Simulation summary

Compound	Space group	System	Theory	Remark	Result
zinc-blende GaAs	F-43m	Si on Ga's site, charge +1, atom: As with 1 Si at 2.39 Å and 3 Ga at 2.49 Å, 2.4 Å from the defect	r2SCAN ΔSCF	such values missed their lab check; one k-point can split like atoms by about 0.3 eV	As 3d core-electron binding energy shift (ΔCEBE) relative to the pristine lattice 0.58 eV; initial-state component of the arsenic 3d XPS chemical shift, referenced to the defect-free host 0.58 eV; final-state contribution to the As 3d core-level shift relative to the perfect crystal 0.00 eV
Al2O3/In0.5Ga0.5As(001) stack (As-terminated substrate)	-	As atom (bonded to 2 Ga at 2.48 Å and 2 In at 2.63 to 2.70 Å; 3.6 Å from the defect's centre; 4.0 Å into the In0.5Ga0.5As from the interface) at O on As's site with added H (charge 0; 4.4 Å into the In0.5Ga0.5As from the interface) in a stack	HSE06 ΔSCF	atoms' shifts narrowly missed their lab check; one small model of the interface; the alloy is an ordered stand-in	change in the same atom's As 3d binding energy on introducing the defect 0.02 eV
quartz (silica)	P3221	defect pair of a Zr atom occupying a Si lattice site and an As atom occupying a Si lattice site, charge +1, atom: As with 4 O at 1.66 to 1.69 Å, part of the defect	HSE06 ΔSCF on r2SCAN geometries	such values missed their lab check	ΔE_B(As 3d) relative to As_Si (q = +1) -0.39 eV
silicon-I	-	defect pair of substitutional Ga and substitutional As, charge 0, atom: As with 3 Si at 2.40 Å and 1 Ga at 2.49 Å, part of the defect	r2SCAN ΔSCF	such values missed their lab check; one k-point can split like atoms by about 0.3 eV	ΔE_B(As 3d) relative to As_Si (q = +1) -0.68 eV; initial-state contribution to the As 3d core-level shift relative to substitutional As on the Si site in charge state +1 -0.71 eV; As 3d XPS shift due to final-state effects (referenced to arsenic substituting for silicon in the +1 charge state) 0.03 eV
CuAu-I ordered InGaAs2	-	interstitial H atom, In and Ga in alternate (001) planes (the real alloy is mostly random), charge +1, atom: As with 1 H at 1.54 Å, 1 Ga at 2.48 Å and 2 In at 2.64 Å, 1.5 Å from the defect	HSE06 ΔSCF on r2SCAN geometries	such values missed their lab check; one k-point can split like atoms by about 0.3 eV	As 3d core-electron binding energy shift (ΔCEBE) relative to the pristine lattice 0.83 eV